At the HSE06 level, O substituting for F (next to 1 Al) in Na2MgAlF7 (space group Imma) (1 in 28) shows a substitution energy of 4.05 eV.
According to PBEsol+D3(BJ), Br2ICl (space group C2/m) has a calculated band gap of 1.02 eV.